Simulation summary

Ba2IrCuS4O2 (C2/m) / N12 (remark: doubtful: it includes the strain energy of another functional's geometry) / excess enthalpy over a mechanical mixture of I4/m Ba2IrCuO6 and I4/m Ba2IrCuS6: 46.82 meV per atom